BEEF-vdW gives a neutral platinum-on-tin antisite in CoPt$_{9}$Sn$_{2}$ in P4/mmm (24-atom simulation cell) (remark: not the ground state) a density of states within about 0.4 eV of the Fermi energy of 0.982 states/eV per atom, a spin polarization near the Fermi level of -16.19 % and a max. atomic spin moment m$_{s}$ of 2.150 Bohr magnetons.
WC gives La2Pt4ZnGa3 in P-4m2 a density of states within about 0.4 eV of the Fermi energy of 0.658 states/eV per atom.
GGA-PBEsol gives a neutral iridium vacancy in Ir$_{3}$Sc$_{5}$ in P6$_{3}$/mcm (32-atom simulation cell) a density of states within about 0.4 eV of the Fermi energy of 0.859 states/eV per atom.
HSE06 hybrid DFT gives a neutral tin-on-hafnium antisite (6-fold site) in Hf$_{3}$N$_{2}$Sn in P6$_{3}$/mmc (36-atom simulation cell) a density of states within about 0.4 eV of the Fermi energy of 0.217 states/eV per atom.
r2SCAN+rVV10 predicts that a neutral Ni interstitial in Y3PdNiCuAl3 in P3 (27-atom cell) has a density of states within about 0.4 eV of the Fermi energy of 0.602 states/eV per atom.
HSE12s predicts that a neutral palladium vacancy (next to 12 Pd) in Pd$_{7}$Te in Fm-3m (32-atom simulation cell) has a density of states within about 0.4 eV of the Fermi energy of 0.838 states/eV per atom.
HSE12s predicts that a neutral Ta vacancy in Ta4Al5 in I4/mmm (27-atom cell) has a density of states within about 0.4 eV of the Fermi energy of 0.382 states/eV per atom.
TM gives a neutral oxygen interstitial defect in NiPt$_{7}$ in Fm-3m (32-atom simulation cell) a density of states within about 0.4 eV of the Fermi energy of 1.244 states/eV per atom, a spin polarization near the Fermi level of -17.37 % and a max. atomic spin moment m$_{s}$ of 0.987 Bohr magnetons.
GGA-PBEsol predicts that As substituting for Ru in hcp Ru in P63/mmc (1 in 36) has a density of states within about 0.4 eV of the Fermi energy of 0.833 states/eV per atom.
HSE12s gives a zirconium-for-hafnium substitution in B$_{2}$HfNi$_{2}$ in I4/mmm (on 1 of 5 sublattice sites) a density of states within about 0.4 eV of the Fermi energy of 0.361 states/eV per atom.
optB86b-vdW predicts that a neutral silicon-on-ruthenium antisite in MoRu$_{2}$Si$_{3}$Zr$_{3}$ in Cm (27-atom simulation cell) has a density of states within about 0.4 eV of the Fermi energy of 0.415 states/eV per atom.
mBEEF gives I substituting for Se (site 6 of 8) in HfZrTa2Se8 in Cm (1 in 16) a density of states within about 0.4 eV of the Fermi energy of 0.375 states/eV per atom.
DFT-LDA gives V2Se3 in P21/m a density of states within about 0.4 eV of the Fermi energy of 0.768 states/eV per atom.
HSEsol gives a phosphorus-for-sulfur substitution (site 1 of 3) in InS$_{6}$Ti$_{3}$ in P-3m1 (on 1 of 18 sublattice sites) a density of states within about 0.4 eV of the Fermi energy of 0.233 states/eV per atom.
r2SCAN+SOC predicts that a germanium-for-tin substitution in Ga$_{2}$SnTi$_{5}$ in Fmmm (on 1 of 4 sublattice sites) has a density of states within about 0.4 eV of the Fermi energy of 1.135 states/eV per atom.
DFT-LDA predicts that Sb substituting for Te in Pd2MnTe4 in I41/amd (1 in 16) has a density of states within about 0.4 eV of the Fermi energy of 0.647 states/eV per atom, a spin polarization near the Fermi level of -14.66 %, a total spin magnetic moment of the cell of 8.663 Bohr magnetons and a max. atomic spin moment m$_{s}$ of 2.612 Bohr magnetons.
DFT-LDA gives Pb substituting for Ag in Ag2GaAl4 in R-3m (1 in 8) a density of states within about 0.4 eV of the Fermi energy of 0.329 states/eV per atom.
DFT-LDA gives a neutral Pt vacancy (site 3 of 4) in Mg2Pt9Sn in P4/mmm (24-atom cell) a density of states within about 0.4 eV of the Fermi energy of 0.718 states/eV per atom.
HSE03 gives a neutral aluminum vacancy in Al$_{2}$BiPd$_{9}$ in P4/mmm (48-atom simulation cell) a density of states within about 0.4 eV of the Fermi energy of 0.446 states/eV per atom.
r2SCAN+rVV10 gives Fe substituting for Ni in Sc3NiZn2 in C2/m (1 in 4) a density of states within about 0.4 eV of the Fermi energy of 0.649 states/eV per atom.
GGA-PBEsol predicts that Co$_{5}$Cu$_{3}$Ni$_{4}$ in Cm has a density of states within about 0.4 eV of the Fermi energy of 1.046 states/eV per atom, a spin polarization near the Fermi level of -63.31 % and a max. atomic spin moment m$_{s}$ of 1.682 Bohr magnetons.
DFT-LDA gives a neutral silicon-on-platinum antisite (site 4 of 4) in Pd$_{3}$Pt$_{4}$Si$_{8}$Ti in Pm (32-atom simulation cell) a density of states within about 0.4 eV of the Fermi energy of 0.400 states/eV per atom.
DFT-LDA gives InMgPt$_{2}$ in P4/mmm a density of states within about 0.4 eV of the Fermi energy of 0.306 states/eV per atom.
HISS gives a chlorine-for-phosphorus substitution in GeP$_{3}$Se$_{4}$Y$_{8}$ in R-3m (on 1 of 6 sublattice sites) a density of states within about 0.4 eV of the Fermi energy of 0.278 states/eV per atom.
AM05 gives a neutral copper interstitial defect in F$_{5}$PdPt in C2/c (28-atom simulation cell) a density of states within about 0.4 eV of the Fermi energy of 0.602 states/eV per atom, a total spin magnetic moment of the cell of 0.001 Bohr magnetons and a max. atomic spin moment m$_{s}$ of 0.000 Bohr magnetons.
r2SCAN+rVV10 gives NbPd$_{8}$Ti$_{2}$ in C2/m a density of states within about 0.4 eV of the Fermi energy of 0.541 states/eV per atom.
HSE06 hybrid DFT predicts that Ca$_{2}$CuGe$_{2}$ in C2/m has a density of states within about 0.4 eV of the Fermi energy of 0.271 states/eV per atom.
r2SCAN+rVV10 gives a neutral manganese-on-iron antisite in Fe$_{3}$Ge$_{2}$Mn$_{3}$ in P-6m2 (24-atom simulation cell) a density of states within about 0.4 eV of the Fermi energy of 0.713 states/eV per atom, a spin polarization near the Fermi level of -32.29 %, a total spin magnetic moment of the cell of 53.92 Bohr magnetons and a max. atomic spin moment m$_{s}$ of 3.503 Bohr magnetons.
DFT-LDA predicts that PtCo2NiGe4 in Pm has a density of states within about 0.4 eV of the Fermi energy of 0.412 states/eV per atom.
r2SCAN meta-GGA predicts that a V_Ag^0 center in Nb2MoRu4Ag in P4/mmm (32-atom supercell) has a density of states within about 0.4 eV of the Fermi energy of 0.697 states/eV per atom.
GGA-PBEsol gives a neutral gallium vacancy (next to 2 Ga, 6 Zn and 4 Zr) in Ga$_{3}$Zn$_{3}$Zr$_{2}$ in Pmmm (32-atom simulation cell) a density of states within about 0.4 eV of the Fermi energy of 0.334 states/eV per atom.
GGA-PBEsol predicts that a vanadium-for-hafnium substitution in Hf$_{2}$N$_{6}$TiZr$_{3}$ in C2/m (on 1 of 6 sublattice sites) has a density of states within about 0.4 eV of the Fermi energy of 0.378 states/eV per atom, a spin polarization near the Fermi level of 0.61 % and a max. atomic spin moment m$_{s}$ of 0.690 Bohr magnetons.